compound  space group  system  method  remark  result
Ir7Rh3  #12  (010) surface, 3.8 Å thick layer  r2SCAN  -  mean NN distance 2.560 Å; z_max − z_min of the slab's atomic positions 2.304 Å; minimum nearest-neighbour distance 2.534 Å
Ti3CuAl2  #10  -  rev-vdW-DF2  -  DOS near EF (about ±0.4 eV) 0.967 states/eV per atom
TaOsSb  #216  (110) surface, 8.7 Å thick layer  PET-MAD-S 1.6+D3(BJ) (machine-learned potential)  -  surface formation energy 2.48 J m-2
ordered Hf0.5Zr0.5Re2  #186  -  PBEsol  -  formation enthalpy -0.36 eV/atom
Hf2ZrCo  Cmc21  -  OFR2  -  DOS near EF (about ±0.4 eV) 1.180 states/eV per atom
ordered CdS0.25Se0.25Te0.5  #121  As at the Se position (AsSe), 1 out of 4  LDA  doubtful: the moment doesn't fit the electron count, so bands are partly filled on this k-mesh  total spin moment per cell 0.735 Bohr magnetons; maximum atom-resolved spin moment 0.124 Bohr magnetons
ScI3  -  sheet  AM05  -  valence band maximum below the vacuum level 6.08 eV
NiAs-type AlAs  -  Ge at the Al position (GeAl), 1 out of 24  r2SCAN+rVV10  -  energy of substitution 1.33 eV
CaMg2Hg3O6  #12  -  MACE-MPA-0+D3(BJ) (machine-learned potential)  -  compression modulus 88 GPa
SbAsO3  #14  isolated sheet, number of layers: 1  rVV10  -  cleavage energy Ecl 0.44 J m-2
ordered Ga0.4Al0.6P0.2As0.8  #44  -  HSE06  -  computed bandgap 2.08 eV
ordered CaHf0.5Zr0.5Sb2  #10  Se at the Sb position (SeSb) (next to 3 Ca, 1 Hf and 2 Zr), 1 out of 16  r2SCAN  -  DOS near EF (about ±0.4 eV) 0.241 states/eV per atom
Ca3Al3Si2NbO14  P321  Hg substituting for Al, 1 in 6  r2SCAN+rVV10  -  energy of substitution 9.73 eV
HfPd2P2  P-3m1  (11-20) surface, 7.8 Å film  r2SCAN  -  surface formation energy 1.20 J m-2
BaScAgSe3  #11  -  r2SCAN  -  average volume per atom 26.1 Å3/atom
YPd4P2  #136  neutral vacancy on the Y sublattice (VY), 28-site supercell, all Δμ = 0 relative to the elemental phases  MS0  doubtful: it includes the strain energy of another functional's geometry  formation enthalpy 4.20 eV
LiCd2AlSe4  I-4  Sn substituting for Al, 1 in 5  DD-r2SCANH  -  computed largest energy gap near the Fermi level 1.549 eV; computed energy separation between the highest filled and lowest empty states 0.824 eV; total spin moment per cell 1 Bohr magnetons; maximum atom-resolved spin moment 0.166 Bohr magnetons
CaPtAl  -  (100) surface slab, approximately 7 Å thick, with Si on the outermost Al sites  r2SCAN  -  DOS near EF (about ±0.2 eV) 0.339 states/eV per atom
Ca2AgC  #63  -  PBEsol  -  average volume per atom 21.0 Å3/atom
ordered TaW0.5Mo0.5Se4  #1  neutral antisite W on the Se sublattice (WSe) (site 5 of 8), 24-site supercell, all Δμ = 0 relative to the elemental phases  HSE06  doubtful: it includes the strain energy of another functional's geometry  formation enthalpy 4.64 eV
HfZrVTeSe5  #1  -  r2SCAN+D3(BJ)  -  Se–neighbour distance averaged over the 3 closest atoms 2.626 Å
Ta7Ir  #200  -  MS-PBEl  -  DOS near EF (about ±0.4 eV) 0.858 states/eV per atom
V3Co7  #12  (100) surface, 18.6 Å thick layer  LDA  doubtful: the cells may be in different spin or electronic states, so their differences needn't come from the stated change  vacuum work function 4.36 eV
MgInBr3  #62  (001) surface, 7.6 Å thick layer  HSE06@PBE  -  valence band maximum below the vacuum level 6.61 eV